DFT results

1. gas-phase reaction SnMe(NMe2)3 + H2O → SnMe(NMe2)2(OH) + HNMe2: transition-state theory on CCSD(T)//PBE0-D3(BJ) (remark: not checked against measurements; the barrier from the reactants' complex may be much higher) log10 of the rate per molecule in s⁻¹ under 100 Pa of the co-reactant (200 °C) 1.3, log10 of the rate per molecule in s⁻¹ under 100 Pa of the co-reactant (300 °C) 1.5, log10 of the rate per molecule in s⁻¹ under 100 Pa of the co-reactant (400 °C) 1.6
2. S_Si substitutional defect at the coincidence-site interface of tetragonal-phase MoSi2(110) and N-terminated WC-structured TaN(0001), solute at the most open of the Si sites, 0.71 nm² of interface per solute, matching 4:9 surface unit cells, rotated 0.1°, TaN at 2.8% and 2.5% strain: r2SCAN meta-GGA (remark: not checked against measurements; an idealized interface, with no sites tried inside the TaN) segregation energy from a substitutional site in bulk MoSi2 (negative if bound) -1.52 eV